DFT results

| formula | symmetry | case | method | remark | result |
|---|---|---|---|---|---|
| TaMo3 | Fm-3m | - | HSE | - | formation energy -0.12 eV atom⁻¹ |
| monoclinic ordered Hf0.25Zr0.25Ti0.5NiGe | Pm, monoclinic | shear strain of +2.25% between the [010] and [001] directions | AK13 | - | computed direct band gap 0.701 eV |
| monoclinic Ba2N2F | C2/c, monoclinic | (001)-plane biaxial strain: -2% | HSE | doubtful: a missing or small moment may come from starting with too little spin, or none | computed VBM–CBM gap 0.00 eV |
| tetragonal Cs2MgPbSe4 | I-42m, tetragonal | fixed Cs2MgPbTe4 cell | PBEsol+D3 | - | wavenumber of the lowest-lying optical phonon at the Brillouin zone centre (negative if imaginary) 34.56 cm⁻¹ |